Calculated properties

compound; space group; case; method; remark; result
AlCo; Pm-3m; tensile loading in the [100] direction, uniaxial stress state; r2SCAN; "run without spin, though a magnetic state lies lower at the highest stress; past the first instability in r2SCAN"; "distance between the Co-Co neighbours that the load stretches most (at 42.5% tensile strain) 4.018 Å; distance between the Co-Co neighbours that the load stretches most (at 45% tensile strain) 4.089 Å; distance between the Co-Co neighbours that the load stretches most (at 47.5% tensile strain) 4.159 Å; distance between the Co-Co neighbours that the load stretches most (at 50% tensile strain) 4.230 Å; distance between the Co-Co neighbours that the load stretches most (at 52.5% tensile strain) 4.300 Å; distance between the Co-Co neighbours that the load stretches most (at 55% tensile strain) 4.371 Å"
isolated neutral Ta–Pb diatomic system; -; energy: CM frame, scattering: classical, potential: repulsive part, state: lowest found; scalar-relativistic LDA; not checked against measurements; "momentum-transfer cross section (at 100 eV) 5.88 Å²; momentum-transfer cross section (at 300 eV) 3.86 Å²; momentum-transfer cross section (at 1000 eV) 2.27 Å²; momentum-transfer cross section (at 3000 eV) 1.33 Å²"
amorphous Ga-Zn oxide (Ga:Zn = 1:1); -; "O atom (bonded to 2 Ga and 2 Zn; to 1 Ga and 2 Zn without the defect; 3.90 Å from the defect) at an O vacancy holding two H (charge 0; as two H on metals; the missing O was bonded to 2 Ga and 1 Zn; nearest metals Ga at 1.8 Å, Zn at 2.0 Å, Zn at 3.0 Å, Zn at 3.1 Å and Ga at 3.2 Å)"; r2SCAN; "such values missed their lab check; a learned potential made the glass; includes a lasting rearrangement of the glass"; "quadrupole coupling C_Q of ¹⁷O -3.93 MHz; field-gradient asymmetry η 0.49"
AsGa; -; (As_Ga + O_As) complex, charge -1, atom: As with 3 As at 2.50 to 3.03 Å, 1 Ga at 2.67 Å and 1 O at 2.75 Å, part of the defect; PBEsol ΔSCF on r²SCAN geometries; "such values missed their lab check; one k-point can split like atoms by about 0.3 eV; less sure, as charge may have moved towards the hole"; core-level As 3d binding-energy shift (relative to the perfect crystal) 0.11 eV
a-In–Ga–Zn–O with cation ratio In:Ga:Zn = 3:2:1; -; "In atom (bonded to 5 O; 3.19 Å from the defect) at interstitial H (charge -1; as a hydroxyl; nearest metals Ga at 2.3 Å, Zn at 2.6 Å, In at 2.7 Å, Ga at 2.7 Å and Ga at 3.0 Å)"; r2SCAN; "not checked against measurements; a learned potential made the glass; it may ionize in a larger cell; metals trap two of the electrons, and in HSE06 such forms are almost never as stable as charge +1; without the cell's charged background, about 0.2 eV higher per unit of positive charge; with the core hole its sign may differ"; "initial-state In 1s binding-energy shift (relative to its element's mean in the defect-free film) 0.03 eV; initial-state In 1s binding-energy shift (relative to the same atom without the defect) 0.20 eV"
Si dangling bond back-bonded to two Si and one O near the HfO2/Si(001) interface; -; 0.6 Å into the Si from interface 2, the lower (001) face of Si against HfO2, total charge 0, reaction: Si-H + H2O → Si-OH + H2; r²SCAN+rVV10; "one path at one site in one model; not checked against measurements"; "forward barrier 1.67 eV; reverse barrier 2.54 eV; reaction energy (final less initial state) -0.87 eV"
bare Co(0001) surface; -; "C atom (bonded to H, C and N; one of 2 alike) of intact adsorbed 1,3-dimethylimidazol-2-ylidene, at a coverage of 1.19/nm²"; r²SCAN ΔSCF on r²SCAN+rVV10 geometries; "not checked against measurements; the hole is probably overscreened in this small cell; a charge-transfer final state, so the main line may lie higher"; "core-level C 1s binding-energy shift (relative to C bonded to H, C and N in gaseous IMe, after adding the adsorbate-free surface's work function) 0.09 eV; final-state (screening) part of the C 1s shift (relative to C bonded to H, C and N in gaseous IMe, after adding the adsorbate-free surface's work function) -1.97 eV"
a-In–Ga–Zn–O with cation ratio In:Ga:Zn = 2:3:1; -; "In atom (bonded to 6 O; 2.41 Å from the defect) at an O vacancy holding one H (charge -1; as H on metal; the missing O was bonded to 3 In and 1 Ga; nearest metals Ga at 2.0 Å, In at 2.3 Å, In at 2.3 Å, In at 2.4 Å and Ga at 2.8 Å)"; HSE06 on r²SCAN geometries; "such values missed their lab check, which had only other elements; a learned potential made the glass; it may ionize in a larger cell; metals trap two of the electrons, and in HSE06 such forms are almost never as stable as charge +1; includes a lasting rearrangement of the glass"; quadrupole coupling C_Q of ¹¹⁵In 271 MHz
the reaction Rh(acac)(CO)2(g) + 9/2 chd(g) → Rh(s) + 9/2 C6H6(g) + 4 CO(g) + 2 H2(g) + 3 CH4(g); -; acac: acetylacetonate, chd: 1,3-cyclohexadiene; CCSD(T) with measured sublimation enthalpies; -; reaction enthalpy at 298 K -1.34 eV
hydroxylated monoclinic-phase HfO2(-111) at 2.3 terminal plus 2.3 bridging OH per nm²; -; "reaction O-AlEt2* + H2O → O-AlEt(OH)* + C2H6 (co-reactant's ligand exchange; following O-H* + AlEt3 → O-AlEt2* + C2H6; the grafted Al is bonded to one O and one OH of the surface), periodic cell with a 1.31 nm² cross section"; transition-state theory on rev-vdW-DF2//r²SCAN+rVV10; "r2SCAN+rVV10 missed its lab check on barriers; a higher saddle may lie on the way; the barrier may be largely the molecule's release from another site"; "log10 of the rate of crossing the barrier in s⁻¹ (from the gas at 1 Torr, per free site, 300 °C) 4.5; log10 of the rate of crossing the barrier in s⁻¹ (from the gas at 1 Torr, per free site, 400 °C) 4.2; log10 of the rate constant of crossing the barrier in s⁻¹ (from the adsorbed state, 100 °C) 0.3; log10 of the rate constant of crossing the barrier in s⁻¹ (from the adsorbed state, 200 °C) 3.0; log10 of the rate constant of crossing the barrier in s⁻¹ (from the adsorbed state, 300 °C) 4.7; log10 of the rate constant of crossing the barrier in s⁻¹ (from the adsorbed state, 400 °C) 5.9"
MgO; -; (Li_Mg + N_O) complex, charge 0, spin 1, about C2v symmetry, nucleus: Mg with 5 O at 2.00 to 2.09 Å and 1 N at 2.25 Å, 2.25 Å from the atom with the most spin; PBEsol on HSE06 geometries; the isotropic part lacks core polarization; "isotropic ²⁵Mg hyperfine coupling a 0.28 MHz; axial ²⁵Mg hyperfine coupling b (A∥ = a + 2b) -0.71 MHz"
near-surface B diffusion into the Al-terminated NiAl(100) slab; -; θ_B = 1.5 atoms/nm², lowest surface minimum → lowest subsurface minimum ≤ 2.15 Å deep; BEEF-vdW + harmonic transition-state theory on rescaled rev-vdW-DF2 geometries and vibrations; "not checked against measurements; the saddle leads to a state with a displaced host atom"; "log10 of the rate constant in s⁻¹ (200 °C) -11.1; log10 of the rate constant in s⁻¹ (300 °C) -6.8; log10 of the rate constant in s⁻¹ (400 °C) -3.9"
ordered PbZr0.5Ti0.5O3; R3m; point defect Ni_Ti, each chemical potential set to the energy per atom of the pure element; HSE06; "a hybrid suits this metal reservoir poorly; not checked against measurements"; "formation energy with Fermi level in mid gap 5.86 eV; most stable charge with Fermi level in mid gap -2 e; formation energy with Fermi level at valence band top (charge +2) 8.02 eV; formation energy with Fermi level at valence band top (charge -1) 9.29 eV; formation energy with Fermi level at valence band top (charge -2) 9.78 eV; formation energy with Fermi level at valence band top (charge -4) 17.48 eV"
F-covered AlN(0001) having three F atoms for each four uppermost Al, at an adsorbed HF coverage of 4.0 nm⁻²; -; lateral cell area of 1.00 nm²; r²SCAN+rVV10; "a rebuilt layer, which a real surface needn't reach; the polar slab has an unscreened field"; "mean Bader charge before the modification (surface N bonded to 1 H of the added atoms) -2.46 e; mean Bader charge after the modification (surface N bonded to 1 H of the added atoms) -2.08 e; mean length of the intact back bonds to Al before the modification (surface N bonded to 1 H of the added atoms) 1.928 Å; mean length of the intact back bonds to Al after the modification (surface N bonded to 1 H of the added atoms) 1.893 Å"
the reactant complex of the gas-phase protolysis MoF5 + CH3CH(CH3)OH → Mo(CH3CH(CH3)O)F4 + HF; -; doublet; ωB97X-D3(BJ); -; "H-F distance (bond that the reaction forms) 2.64 Å; H-F Mayer bond order (bond that the reaction forms) 0.00"
a-Ga-Zn-O (cation ratio Ga:Zn = 2:1); -; random atom, without defects; LAK ΔSCF on r²SCAN geometries; "not checked against measurements; a learned potential made the glass"; "core-level O 1s binding-energy shift (relative to its element's mean in the defect-free film, highest of 64 sites) 0.75 eV; scatter (1σ) of the core-level O 1s binding-energy shift (over 64 sites) 0.46 eV; core-level O 1s binding-energy shift (relative to its element's mean in the defect-free film, mean over the 30 sites where it's bonded to 2 Ga and 1 Zn) 0.02 eV; core-level O 1s binding-energy shift (relative to its element's mean in the defect-free film, mean over the 4 sites where it's bonded to 2 Ga and 2 Zn) 0.06 eV; core-level O 1s binding-energy shift (relative to its element's mean in the defect-free film, mean over the 18 sites where it's bonded to 3 Ga) 0.44 eV; core-level O 1s binding-energy shift (relative to its element's mean in the defect-free film, mean over the 7 sites where it's bonded to 1 Ga and 2 Zn) -0.69 eV"